* amorphous indium gallium zinc oxide with an atomic ratio of In:Ga:Zn = 2:1:2, In atom (neighbours O at 2.07, 2.11, 2.21, 2.27, 2.35 and 2.58 Å; nearest metal Zn at 3.04 Å; 5.05 Å from the defect) at an O vacancy holding one H (charge 0; as H on metal; the missing O was bonded to 1 In, 1 Ga and 1 Zn; nearest metals Ga at 1.8 Å, Zn at 1.9 Å, In at 2.7 Å, Zn at 3.0 Å and Zn at 3.3 Å): LAK on r2SCAN geometries (remark: not checked against measurements; a learned potential made the glass; it may ionize in a larger cell; the isotropic part lacks core polarization; this form is never the stable one in HSE06) Fermi contact term for ¹¹⁵In 78.0 MHz, ¹¹⁵In hyperfine coupling tensor principal component (smallest in magnitude) 75.0 MHz, ¹¹⁵In A-tensor principal value (middle by absolute value) 75.0 MHz, principal hyperfine parameter Aii of ¹¹⁵In (largest in magnitude) 83.0 MHz
* aqueous-phase deprotonation reaction [Ta(OH)3(H2O)3]²⁺ → [Ta(OH)4(H2O)2]⁺ + H⁺: r2SCAN-D4/SMD//B3LYP-D4 with 12 explicit outer waters (remark: the same calculation in ωB97M-V/SMD missed its lab check; the method's mean absolute error on like measurements is 2.6 log units) acidity constant pK_a at 25 °C -1.3